DFT results

| crystal | symmetry | functional | formation energy per atom [eV per atom] |
|---|---|---|---|
| SrNiAgZn | R3m | MACE-MPA-0 (machine-learned potential) | -0.17 |